First-principles data

HSE06 run on ZnO, cobalt-on-zinc substitution (CoZn), on 1 of 24 sublattice sites (remark: doubtful: it includes the strain energy of another functional's geometry) finished: substitution energy = 0.0 eV
r²SCAN run on Ti2CN in P-1, silicon-on-carbon substitution (SiC) (site 1 of 2), on 1 of 6 sublattice sites finished: substitution energy = 4.5 eV
WC run on NbSi in P213, vanadium-on-niobium substitution, on 1 of 16 sublattice sites (remark: doubtful: it includes the strain energy of another functional's geometry) finished: substitution energy = 0.2 eV
HSE06 run on A15 Nb3Ge, sodium-on-niobium substitution (NaNb), on 1 of 24 sublattice sites (remark: doubtful: it includes the strain energy of another functional's geometry) finished: substitution energy = 2.3 eV
LDA run on chalcopyrite AgGaTe2, mercury-on-gallium substitution (HgGa), on 1 of 8 sublattice sites finished: substitution energy = 0.9 eV
PBEsol run on In2Al4P3As3 in P3m1, Ga substituting for In (next to 3 As and 1 P), 1 in 8 finished: substitution energy = -0.5 eV
PBEsol run on Ti2TaSi6 in C222, hafnium-on-tantalum substitution (HfTa), on 1 of 4 sublattice sites finished: substitution energy = 0.3 eV
LDA run on Sn3Ge4 in P-1, Tl substituting for Sn (site 3 of 3), 1 in 12 (remark: doubtful: it includes the strain energy of another functional's geometry) finished: substitution energy = 0.7 eV
PBEsol run on Y2IrRh in Fm-3m, Pt substituting for Ir, 1 in 8 finished: substitution energy = -0.8 eV
r²SCAN run on Pb5SnS5Se in P3m1, silver-on-tin substitution (AgSn), on 1 of 4 sublattice sites (remark: doubtful) finished: substitution energy = 0.6 eV
PBEsol run on Hf2Ga2Al in P4/mbm, scandium-on-hafnium substitution (ScHf), on 1 of 16 sublattice sites finished: substitution energy = -0.5 eV
SevenNet-0 (machine-learned potential) run on InAlSb2 in R3m, germanium-on-indium substitution (GeIn), in-plane biaxial strain of -1%, (0001) orientation (pseudocubic {111}), 1-in-7 substitution finished: substitution energy = 0.4 eV
PET-OMat-S (machine-learned potential) run on kotulskite (PdTe), tungsten-on-palladium substitution (WPd), on 1 of 16 sublattice sites finished: substitution energy = 2.1 eV
SevenNet-l3i5 (machine-learned potential) run on thortveitite-type Ca2As2O7, selenium-on-oxygen substitution (SeO) (site 1 of 3), on 1 of 21 sublattice sites (remark: doubtful: the cell's symmetry or starting geometry may have kept it from a lower structure) finished: substitution energy = 3.0 eV
r2SCAN+SOC run on Ta5GaSi2 in Fmmm, cadmium-on-gallium substitution (CdGa), on 1 of 4 sublattice sites (remark: doubtful: it includes the strain energy of another functional's geometry) finished: substitution energy = 2.2 eV
r²SCAN run on Ba3Ti2O6 in I4/mmm, cadmium-on-titanium substitution (CdTi), on 1 of 6 sublattice sites finished: substitution energy = 2.9 eV